Simulation summary

We ran DFT-PBE on a substitutional I impurity at the Te site (ITe) in orthorhombic W3MoSe6Te2 in Pmm2 (1/4 substitution) (remark: doubtful: it includes the strain energy of another functional's geometry) and found that its substitution energy E_sub is 1.28 eV.